Computed values

amorphous HfO2 surface with an OH density of 6.7 nm⁻², reaction O-H* + GeCl4 → O-GeCl3* + HCl, 1.19 nm² supercell by r2SCAN+rVV10 (remark: this method missed its lab check on barriers; a higher saddle may lie on the way; one patch of a glass that a learned potential made; the saddle may be that of another motion) → transition-state energy relative to the adsorbed state 0.53 eV, transition-state energy relative to the separated reactants -0.84 eV
TiN(111) capped with a complete NH layer in place of the next N layer, reaction N-H* + HfCp(NMe2)3 → N-Hf(NMe2)3* + CpH (HfCp(NMe2)3 = (cyclopentadienyl)tris(dimethylamido)hafnium), 0.93 nm² supercell by rev-vdW-DF2//r2SCAN+rVV10 (remark: not checked against measurements) → E(adsorbed products) − E(separated reactants) -0.36 eV, reaction energy between isolated reactants and isolated products 0.07 eV, gaseous product desorption energy 0.43 eV
amorphous SiO2 surface with an OH density of 4.1 nm⁻², reaction O-[C3H9Si]* + Al(iBu)3 → O-Al(iBu)2* + [C3H9Si]iBu (Al(iBu)3 = triisobutylaluminium) at a full inhibitor layer of (dimethylamino)trimethylsilane (bound by SiMe3(NMe2) + H* → SiC3H9* + C2H7N; 2.8 per nm²), 1.45 nm² supercell by HSE06-D3(BJ)//r2SCAN+rVV10 (remark: not checked against measurements; from a constrained structure, not a true saddle; one patch of a glass that a learned potential made; the slab has a lower form) → transition-state energy relative to the separated reactants 1.68 eV, transition-state energy relative to the adsorbed state 2.50 eV
bare Cu(111), reaction [C3H2N2]H* + HfCl4 → [C3H2N2]HfCl3* + HCl at a full inhibitor layer of imidazole (bound by imidazole → C3H3N2* + ½ H2; 6.1 per nm²), less one molecule per cell,, 1.48 nm² cell, gas at 10 Pa by transition-state theory on optB88-vdW//r2SCAN+rVV10 (remark: not checked against measurements; with estimated vibrations) → Arrhenius activation energy of the reaction from the adsorbed state at 250 °C 1.80 eV, log10 of the surface reaction rate constant relative to the adsorbed state, k in s⁻¹, T = 250 °C -4.2, log10 of the probability of reaction per gas-surface collision at 250 °C -12.7